fcc Ag (100)/cubic Cu3NbS4 (100), coincidence cell 4; r2SCAN+rVV10; shortest distance across 2.57 Å; interface dipole -0.373 eV
orthorhombic NiSi (001)/cubic CaSe (100); r2SCAN+rVV10; shortest distance across 2.40 Å; interface dipole 1.45 eV
fcc Al (111)/trigonal MgBr2 (0001); r2SCAN+rVV10; shortest distance across 3.68 Å; interface dipole 0.248 eV
tetragonal V8N (100)/cubic Ge (100); r2SCAN+rVV10; shortest distance across 2.42 Å; interface dipole -0.338 eV
Fm-3m VH2(111) on R-3c InF3(0001); r2SCAN+rVV10; shortest distance across 2.09 Å; interface dipole -0.536 eV
fcc Pt (100)/cubic CaTe (100); r2SCAN+rVV10; shortest distance across 2.68 Å; interface dipole 2.22 eV
tetragonal PdHg (101)/α-CdP2 (110); r2SCAN+rVV10; shortest distance across 2.37 Å; interface dipole 0.546 eV
cubic CoSi2 (110)/orthorhombic Ca2Ga2O5 (010); r2SCAN+rVV10; shortest distance across 1.73 Å; interface dipole 0.945 eV